Simulation summary

4H-SiC (space group #186), Be at the Si position (Be_{Si}), 4H polytype, charge -1, spin 1/2, on the hexagonal site of Si, about Cs symmetry, nucleus: C with 3 Si at 1.85 to 1.86 Å, with the most spin by HSE06 hybrid DFT => smallest-magnitude principal component of the carbon-13 HFC tensor 21.6 MHz, intermediate-magnitude principal value of the ¹³C hyperfine tensor 21.7 MHz, largest-magnitude principal component of the carbon-13 HFC tensor 179 MHz, core spin-polarisation contribution to the ¹³C Fermi contact term -60.3 MHz